First-principles data

## bulk HfF4 (C2/c), etch reaction HfF4(s) + 3 Htfac(g) → HfF(tfac)3(g) + 3 HF(g) (tfac = trifluoroacetylacetonate)
r2SCAN+rVV10 results
overall reaction energy, normalised to the number of atoms removed: 2.25 eV

## GaF3 (amorphous), reaction Ga* + 3 F* + 2 C2H6(g) → Ga vacancy + GaF(C2H5)2(g) + 2 HF(g) at a top Ga atom (originally bonded to 5 F), 1.39 nm² supercell
rev-vdW-DF2//r2SCAN+rVV10 results
remark: r2SCAN+rVV10 missed its lab check on which materials etch; one site of one small amorphous model
overall reaction energy, normalised to the number of atoms removed: 4.04 eV

## LaCl3(10-10) slab, reaction La* + 3 Cl* + 2 PEt3(g) → La vacancy + LaCl3(PEt3)2(g) at a top La atom (originally bonded to 8 Cl), 1.96 nm² supercell
HSE06-D3(BJ)//r2SCAN+rVV10 results
remark: not checked against measurements
overall reaction energy, normalised to the number of atoms removed: 2.53 eV

## bulk crystalline Sc2O3 (Ia-3), etch reaction 1/2 Sc2O3(s) + 3 H(Me2amd)(g) → Sc(Me2amd)3(g) + 1.5 H2O(g) (Me2amd = N,N'-dimethylacetamidinate)
RPBE//r2SCAN+rVV10 results
remark: only r2SCAN+rVV10 has a lab check's verdict
overall reaction energy, normalised to the number of atoms removed: 1.76 eV